Q: What does RPBE on rescaled r²SCAN geometries give for H bound to the Si vacancy in orthorhombic ZrSi2 (zirconium disilicide) (Cmcm) (energetically preferred Si site, H adjacent to 2 Zr and 2 Si, includes forming the vacancy, H2 gas as the hydrogen source, removed atom going to pure silicon) (remark: not checked against measurements)?
A: The heat of solution without zero-point correction is 1.06 eV and the ΔE_sol (with r2SCAN ZPE correction) is 1.08 eV.

Q: What does r²SCAN+rVV10 give for single Fe atom on free-standing monolayer 1H-MoS2 with one S of the top layer substituted by O (remark: not checked against measurements)?
A: The permeation barrier through the sheet from the upper side, relative to the adsorption site where the atom lands is 2.79 eV and the through-layer migration barrier for an atom landing on the lower face, relative to its landing site is 2.90 eV.

Q: What does ωB97M-V//ωB97X-D3(BJ) give for the initial complex of NbBr5 with AlH(CH3)2 on the gas-phase ligand-exchange pathway to NbHBr4 + Al(CH3)2Br (2S+1 = 1) (remark: not checked against measurements)?
A: The H(298 K) − ΣH(free reactants, 298 K) is -32.0 kJ mol⁻¹.

Q: What does HSE06 ΔSCF on r²SCAN+rVV10 geometries give for a surface Mg atom (bonded to 5 O; 2.2 Å below the adsorbate-free surface's top heavy atom) beside reacted SiMe3Cl (split into C3H9Si (on O) and Cl (on Mg)) on pristine MgO (100) facet (surface coverage 0.71 nm⁻²) (remark: its lab check passed, but had no case like this; its calibration, in a metal, may not carry over; other products may be lower)?
A: The Mg 2p3/2 binding energy (referenced to the vacuum level of the adsorbate-free surface, calibrated to one measured line) is 53.67 eV.

Q: What does scalar-relativistic ωB97M-V give for an isolated pair of neutral O and Re atoms (lowest electronic state found, relative to the separate atoms) (remark: not checked against measurements)?
A: The interaction potential at an internuclear distance of 0.5 Å is 881.4 eV, the interaction potential at an internuclear distance of 0.6 Å is 479.0 eV and the interaction potential at an internuclear distance of 0.7 Å is 263.1 eV.

Q: What does LDA give for SrZrO3 (perovskite) (monodomain Pnma phase, (001) film biaxially strained by +1%, pseudocubic setting with a ≤ b, fixed-strain response at 0 K) (remark: not checked against measurements)?
A: The smallest eigenvalue of the static dielectric tensor is 33.1, the intermediate principal value of the static permittivity tensor is 33.3 and the largest principal static dielectric constant is 38.2.

Task: estimate the RPBE on rescaled rev-vdW-DF2 geometries result for one arsenic atom incorporated on the nickel sublattice of NiSi2 at 0.7 Å below the silicon-terminated (111) face (As moves off-site on relaxation) (remark: the same calculation in rev-vdW-DF2 missed its lab check on pure metals).
Answer: As_Ni defect formation energy with chemical potentials from gas-phase AsH3 minus 3/2 H2 for As and the ferromagnetic elemental solid for Ni 0.82 eV and ΔE_seg (this site minus the equivalent site at 3.8 Å depth) -2.80 eV

Task: estimate the r2SCAN result for a Cl interstitial in cubic RuAl (ruthenium aluminide) (Pm-3m) (p(Cl2) = 1 bar, compound formation neglected) (remark: not checked against measurements).
Answer: log₁₀ c_eq (dissolved Cl atoms per host atom, T = 100 °C) -67.8, log₁₀ c_eq (dissolved Cl atoms per host atom, T = 400 °C) -39.8 and log₁₀ c_eq (dissolved Cl atoms per host atom, T = 800 °C) -26.7

Task: estimate the LAK on r²SCAN geometries result for an O atom (bonded to 4 Zn; 2.78 Å from the defect) at an O vacancy holding two H (charge 0; as two H on metals; the missing O was bonded to 2 In and 2 Zn; nearest metals Zn at 1.9 Å, In at 2.1 Å, In at 2.2 Å, Zn at 3.0 Å and Zn at 3.3 Å) in amorphous In-Zn oxide (In:Zn = 1:2) (remark: such values missed their lab check; a learned potential made the glass; the sign means little, as η is near 1).
Answer: nuclear quadrupole coupling constant C_Q of ¹⁷O -1.21 MHz

Task: estimate the r²SCAN-D4//PBE0-D3(BJ) result for the gas-phase reaction MoI → Mo + I.
Answer: bond dissociation enthalpy (BDE) at 298 K 243.8 kJ mol⁻¹

Q: What does RPBE//rev-vdW-DF2 give for the H-transfer step from adsorbed WO2(C2H5)Cl to the W(110) surface, WO2(C2H5)Cl* → WO2(C2H4)Cl* + H* (remark: this method puts whole depositions too far uphill)?
A: The reaction energy for separately adsorbed reactants and products is -0.19 eV.

Q: What does HSE06 ΔSCF on r²SCAN+rVV10 geometries give for an I atom (bonded to Si) of intact adsorbed SiH2I2 on amorphous Si3N4 bearing 4.3 NH2 groups and 4.3 NH groups per square nanometer (surface coverage 0.86 nm⁻²) (remark: not checked against measurements; one small patch, and a learned potential made the glass; the surface is metastable, as it has a lower form; partly dissociated, with a bond stretched by over 18%)?
A: The I 3d5/2 binding energy minus that of I bonded to Si in gaseous SiH2I2 is -2.70 eV.

Q: What does RPBE//rev-vdW-DF2 give for Hf(NH2)(HF)F adsorbed on Hf/N-terminated HfN(100) (remark: the same calculation in rev-vdW-DF2 missed its lab check; the program warned about an electronic state; some starts fell apart, so it may be short-lived)?
A: The ΔE_f [Hf(s), HF(g), NH3(g), H2(g) reference] is -2.74 eV.

Task: estimate the CCSD(T)//ωB97X-D3(BJ) result for the electron-induced heterolytic cleavage TaH2F → TaH2⁺ + F⁻ in the gas phase (remark: not checked against measurements).
Answer: thermodynamic threshold energy at 0 K 10.92 eV

Task: estimate the harmonic transition-state theory on RPBE//rev-vdW-DF2 result for the reaction NH2NH* → NHNH* + H* on Mo(110).
Answer: log10 of the forward rate constant in s⁻¹ at 200 °C 3.8, log10 of the forward rate constant in s⁻¹ at 300 °C 5.5, log10 of the forward rate constant in s⁻¹ at 400 °C 6.7 and log₁₀(k_−1/s⁻¹), reverse step, per site with θ = 1 for each reacting adsorbate, T = 300 °C -1.9

Q: What does r²SCAN+rVV10 give for rock salt AlN with compensating vacancies on 2.08% of the cation sites and compensating vacancies on 2.08% of the N sites (Al47N47 supercell, zero stress)?
A: The average Bader charge per Al atom is 2.54 e and the average Bader charge per N atom is -2.54 e.